Simulation summary

With r²SCAN ΔSCF on r²SCAN+rVV10 geometries, we obtain for a surface Si atom (bonded to H and 3 Si; 0.5 Å below the adsorbate-free surface's top heavy atom) beside intact adsorbed SiH3(NiPr2) on bare (100)-oriented silicon surface with asymmetric dimers in a primitive (2×2) pattern (coverage 0.85 per nm²) (remark: its lab check passed, but had no case like this; at best metastable, as a reacted form is lower) a Si 2p3/2 core ionization energy (relative to the vacuum level of the surface with no adsorbate, calibrated using one experimental peak) of 104.83 eV, a binding energy offset of the silicon 2p3/2 photoemission peak from the substrate's own peak of 0.58 eV, an initial-state term of ΔE_B(Si 2p3/2) relative to the substrate line of 0.55 eV and a Si 2p3/2 XPS shift due to final-state effects, measured from the substrate's own peak of 0.03 eV.